Computed values

DFT-r2SCAN gives substitutional indium on the palladium site (In_Pd) (site 1 of 4) in NbPd₉Ag₂ (P4/mmm, #123) (1 in 18) a DOS within ~0.4 eV of E_F of 0.788 states/eV per atom. mBEEF gives Sc₂SbTe (R3̄m, #166) a DOS within ~0.4 eV of E_F of 0.532 states/eV per atom. DFT-HSE06 predicts that a neutral iridium vacancy (V_Ir) in SrIrIn₂Ga₂ (Pmma, #51) (24-atom cell) has a DOS within ~0.4 eV of E_F of 0.242 states/eV per atom. SCAN+rVV10 gives substitutional cadmium on the indium site (Cd_In) in Heusler HfAu₂In (1 in 8) a DOS within ~0.4 eV of E_F of 0.267 states/eV per atom.